formula  space group  theory  result
La<sub>14</sub>MgSc  P4/mmm, tetragonal  r2SCAN  mean Bader charge (La) 0.04 e; mean Bader charge (Sc) 0.11 e; mean Bader charge (Mg) -0.62 e
Fe<sub>2</sub>Mn<sub>10</sub>Y  C222<sub>1</sub>, orthorhombic  r2SCAN  mean Bader charge (Y) 1.64 e; mean Bader charge (Mn) -0.04 e; mean Bader charge (Fe) -0.62 e
Cu<sub>4</sub>P<sub>8</sub>Si  I4<sub>1</sub>/a, tetragonal  r2SCAN  mean Bader charge (Cu) 0.30 e; mean Bader charge (Si) 2.10 e; mean Bader charge (P) -0.41 e
AgSr<sub>2</sub>  C2/m, monoclinic  r2SCAN  mean Bader charge (Sr) 0.90 e; mean Bader charge (Ag) -1.80 e
CoHfNiTi  F-43m, cubic  r2SCAN  mean Bader charge (Hf) 1.37 e; mean Bader charge (Ti) 1.29 e; mean Bader charge (Co) -1.30 e; mean Bader charge (Ni) -1.37 e
Sr2SnSbS5  Cmc21  r2SCAN+rVV10  mean Bader charge (Sr) 1.57 e; mean Bader charge (Sn) 1.31 e; mean Bader charge (Sb) 1.13 e; mean Bader charge (S) -1.12 e
BaO<sub>8</sub>S<sub>2</sub>V  R-3, rhombohedral  r2SCAN+U  mean Bader charge (Ba) 1.71 e; mean Bader charge (V) 1.63 e; mean Bader charge (S) 4.07 e; mean Bader charge (O) -1.44 e
TaCrB2  Amm2  r2SCAN  mean Bader charge (Ta) 1.32 e; mean Bader charge (Cr) 0.69 e; mean Bader charge (B) -1.00 e
FeIrNiO<sub>6</sub>  P-31c, trigonal  r2SCAN+U  mean Bader charge (Ni) 1.45 e; mean Bader charge (Fe) 1.93 e; mean Bader charge (Ir) 2.33 e; mean Bader charge (O) -0.95 e
Ga<sub>5</sub>PtY<sub>3</sub>  P-62m, hexagonal  r2SCAN  mean Bader charge (Y) 1.61 e; mean Bader charge (Pt) -1.69 e; mean Bader charge (Ga) -0.62 e
Ca<sub>2</sub>CrO<sub>6</sub>Sb  P2<sub>1</sub>/c, monoclinic  r2SCAN+U  mean Bader charge (Ca) 1.60 e; mean Bader charge (Cr) 1.91 e; mean Bader charge (Sb) 3.06 e; mean Bader charge (O) -1.36 e
Cl<sub>9</sub>KW<sub>3</sub>  P-31m, trigonal  r2SCAN+U  mean Bader charge (K) 0.90 e; mean Bader charge (W) 1.48 e; mean Bader charge (Cl) -0.59 e
Sb<sub>2</sub>Sc<sub>3</sub>Te  Immm, orthorhombic  r2SCAN+rVV10  mean Bader charge (Sc) 1.57 e; mean Bader charge (Sb) -1.67 e; mean Bader charge (Te) -1.38 e
CuFePt<sub>2</sub>  R-3m, rhombohedral  r2SCAN  mean Bader charge (Fe) 0.64 e; mean Bader charge (Pt) -0.47 e; mean Bader charge (Cu) 0.29 e
Mg4InGa2  P1  r2SCAN  mean Bader charge (Mg) 1.45 e; mean Bader charge (In) -1.86 e; mean Bader charge (Ga) -1.96 e
Al<sub>5</sub>Ru  P-62m, hexagonal  r2SCAN  mean Bader charge (Ru) -3.84 e; mean Bader charge (Al) 0.77 e
CaLa<sub>6</sub>Mg<sub>2</sub>  C2/m, monoclinic  r2SCAN  mean Bader charge (Ca) 1.15 e; mean Bader charge (La) 0.12 e; mean Bader charge (Mg) -0.92 e
Sr2Ir5Zn12  R-3m  r2SCAN  mean Bader charge (Sr) 1.34 e; mean Bader charge (Ir) -0.82 e; mean Bader charge (Zn) 0.12 e
Sc6SbSe4  Cmcm  r2SCAN  mean Bader charge (Sc) 1.42 e; mean Bader charge (Sb) -2.22 e; mean Bader charge (Se) -1.58 e
Ca3LaFe4O12  Pm  r2SCAN+U  mean Bader charge (Ca) 1.62 e; mean Bader charge (La) 2.16 e; mean Bader charge (Fe) 1.95 e; mean Bader charge (O) -1.23 e
MoV<sub>5</sub>W<sub>6</sub>  Immm, orthorhombic  r2SCAN  mean Bader charge (V) 0.76 e; mean Bader charge (W) -0.61 e; mean Bader charge (Mo) -0.09 e
Sr2Rh2Cu3  C2/m  r2SCAN  mean Bader charge (Sr) 1.31 e; mean Bader charge (Rh) -0.91 e; mean Bader charge (Cu) -0.26 e
WMn2Pd9  P4/mmm  r2SCAN  mean Bader charge (W) 1.18 e; mean Bader charge (Mn) 0.94 e; mean Bader charge (Pd) -0.34 e
Bi<sub>2</sub>MnNa<sub>3</sub>Se<sub>6</sub>  P-1, triclinic  r2SCAN+rVV10  mean Bader charge (Na) 0.85 e; mean Bader charge (Bi) 1.18 e; mean Bader charge (Mn) 1.23 e; mean Bader charge (Se) -1.02 e
O<sub>7</sub>ReSm<sub>3</sub>  Amm2, orthorhombic  r2SCAN  mean Bader charge (Sm) 2.21 e; mean Bader charge (Re) 2.56 e; mean Bader charge (O) -1.31 e
P<sub>2</sub>Se<sub>6</sub>V  R3, rhombohedral  r2SCAN+rVV10  mean Bader charge (V) 1.43 e; mean Bader charge (P) 0.39 e; mean Bader charge (Se) -0.37 e
NpO<sub>8</sub>RbS<sub>2</sub>  P2<sub>1</sub>/c, monoclinic  r2SCAN+U  mean Bader charge (Rb) 0.92 e; mean Bader charge (Np) 2.33 e; mean Bader charge (S) 4.07 e; mean Bader charge (O) -1.42 e
CsRbAuBr  R3m  r2SCAN+rVV10  mean Bader charge (Cs) 0.80 e; mean Bader charge (Rb) 0.82 e; mean Bader charge (Au) -0.79 e; mean Bader charge (Br) -0.83 e
ordered CdTe<sub>0.5</sub>S<sub>0.5</sub>  P3m1, trigonal  r2SCAN+rVV10  mean Bader charge (Cd) 0.77 e; mean Bader charge (Te) -0.62 e; mean Bader charge (S) -0.93 e
C<sub>11</sub>H<sub>7</sub>ClO<sub>3</sub>  P-1, triclinic  r2SCAN+rVV10  mean Bader charge (C) 0.29 e; mean Bader charge (H) 0.09 e; mean Bader charge (O) -1.18 e; mean Bader charge (Cl) -0.25 e
GeIrZn  P4/nmm, tetragonal  r2SCAN  mean Bader charge (Ir) -0.81 e; mean Bader charge (Zn) 0.52 e; mean Bader charge (Ge) 0.29 e
Cu<sub>5</sub>Rh<sub>3</sub>  R-3m, rhombohedral  r2SCAN  mean Bader charge (Rh) -0.26 e; mean Bader charge (Cu) 0.16 e